Crystal, Symmetry, Case, Functional, Remark, Specific surface energy [J m-2]
Ba2BiTaO6 (010), "C2/m, No. 12", film 9.0 angstroms in thickness, AM05, doubtful: it includes the strain energy of another functional's geometry, 0.97